Within PBE+U, FeBaNaF$_6$ (P$\bar{3}$1c) is found to have a net magnetic moment μ of 0.6 Bohr magnetons per atom.
epsilon-InSe (P$\bar{6}$m2) ((0001) in-plane biaxial strain of -0.8%) was studied in PET-OMAD-S+D3(BJ) (machine-learned potential), where its strain energy per atom equals 0.921 meV atom⁻¹ and its average in-plane stress (tensile positive) equals -0.681 GPa.
Within revPBE, PtCo$_3$Cu$_2$ (Cmmm) is found to have a net magnetic moment μ of 0.9 Bohr magnetons per atom.
Within SevenNet-l3i5 (machine-learned potential), CuSc$_2$SiN$_4$ (P$\bar{6}$m2) is found to have an elastic stiffness coefficient c$_{44}$ of 47.18 GPa.